Calculated properties

InGaZnO4 with an amorphous structure, 13 non-hydroxyl O atoms (those within 4 Å of the defect) at interstitial H (charge +1; as a hydroxyl; nearest metals Ga at 2.3 Å, In at 2.6 Å, Ga at 2.6 Å, Zn at 2.7 Å and Ga at 2.9 Å) by r2SCAN (remark: not checked against measurements; a learned potential made the glass; without the cell's charged background, about 0.2 eV higher per unit of positive charge) → mean initial-state O 1s binding-energy shift (relative to the same atoms without the defect) 0.12 eV